Within DFT (r2SCAN), La₂PdAu₃ in Pmm2 is found to have a states at the Fermi level of 0.63 per eV per atom. Within DFT (r2SCAN), YMo2Ga4 in I4/mmm is found to have a states at the Fermi level of 0.45 per eV per atom. Mg₄Ir₂Au in I4/mmm was studied in DFT (r2SCAN), where its states at the Fermi level equals 0.28 per eV per atom. Within DFT (r2SCAN), MoPd12In3 in P4/mmm is found to have a states at the Fermi level of 0.45 per eV per atom.